Calculations on tetragonal La3FeSn in P4mm, no. 99 with GGA-PBEsol yield a near-Fermi-level density of states (DOS, window half-width ≈ 0.2 eV) of 0.560 states/eV per atom.